Calculated properties

We ran PET-MAD-S 1.6 (machine-learned potential) on WMoBSi in P3m1 (remark: without LO-TO splitting) and found that its highest zone-center phonon frequency is 684 cm-1.
We ran GGA-PBEsol on intermetallic Li2AgAl in F-43m, No. 216 (remark: without LO-TO splitting) and found that its highest zone-center phonon frequency is 407 cm-1.